First-principles data

compound & symmetry & system & theory & remark & ω_max(Γ) [cm-1] \\
\hline
LaAuOS & No. 129 & - & PBEsol & without LO-TO splitting & 441 \\
CoAu5 & Cmmm & - & PBEsol & not the ground state; without LO-TO splitting & 166 \\
ordered Pd5Zn0.5Cd0.5 & No. 12 & - & MACE-MPA-0 (machine-learned potential) & without LO-TO splitting & 200 \\
NaCaScF6 & No. 143 & - & PET-MAD-S 1.6 (machine-learned potential) & without LO-TO splitting & 463 \\
In4N2PAs & No. 82 & (001) plane strained biaxially by +3% & vdW-DF2 & without LO-TO splitting & 408 \\
MgLu2GeO6 & No. 146 & at the lattice parameters of MgIn2GeO6 & PBEsol & without LO-TO splitting & 667 \\
V5Ni & No. 65 & under 1.5 GPa & r2SCAN & without LO-TO splitting & 310 \\
CdMnSe2 & No. 25 & - & PBEsol & not the ground state; without LO-TO splitting & 225 \\